Relaxed structures from a DFT study of the aqueous cleavage of the Zr-O bond of ZrF3-OZr(OH)3 (a cluster model of ZrO2) by HF; 3 further explicit waters

They can include metastable forms and fragments. Learned potentials proposed many of the starting structures.

The products' complex (4 F, 10 H, 7 O and 2 Zr atoms, singlet), relaxed in B3LYP-D4 in a continuum of water:
23
pbc="F F F"
O 0.147 2.152 -0.572
Zr -0.999 -1.689 -0.727
O -2.795 -2.174 -0.167
O 1.162 -1.146 -1.329
O -0.056 -1.788 1.091
Zr 1.585 2.146 1.14
F 0.391 3.382 2.137
F 2.936 2.109 2.581
F 2.41 0.488 0.302
F 2.532 3.492 0.049
O 0.227 0.609 1.982
O -0.713 -3.099 -2.13
O -1.371 0.228 -1.342
H -1.426 -3.691 -2.41
H -3.679 -2.418 0.126
H 1.314 -0.848 -2.239
H 1.664 -0.526 -0.741
H 0.13 -0.357 1.66
H -0.463 1.388 -0.872
H -0.38 -2.386 1.781
H 0.271 2.744 -1.33
H -2.289 0.528 -1.419
H -0.597 0.855 2.429

The products' complex (4 F, 10 H, 7 O and 2 Zr atoms, singlet), relaxed in B3LYP-D4 in a continuum of water:
23
pbc="F F F"
O 1.616 0.236 1.327
Zr 1.728 0.695 -0.935
O 1.023 -1.22 -1.084
O 3.667 0.949 -0.482
O 0.315 2.056 -0.336
Zr -2.41 -0.69 1.449
F -3.641 0.467 2.475
F -2.58 -2.245 2.652
F -0.809 0.189 2.339
F -3.801 -1.217 0.131
O -0.931 -1.995 0.393
O 1.79 1.124 -2.829
O -1.915 0.793 -0.123
H 0.717 0.21 1.744
H -0.158 -1.687 -0.201
H 2.094 -0.542 1.654
H 4.337 1.104 -1.164
H -0.701 -2.87 0.743
H 0.991 -1.647 -1.954
H 0.202 2.886 -0.822
H 1.826 1.335 -3.768
H -2.309 0.74 -1.008
H -1.048 1.329 -0.201
